Within DFT-PBEsol, Co solutes at the symmetric Σ3 (111)[1-10] tilt boundary in bcc W (segregant areal density 1.44 nm^-2) (remark: the same calculation in r2SCAN missed its lab check) is found to have a segregation energy from its most stable site in bulk W (negative if bound) (most stable site) of -1.93 eV.